Simulation summary

compound, symmetry, functional, electron effective mass m* [mₑ]
ordered Zr0.25Ti0.75O2, Pm, SG4, 3.64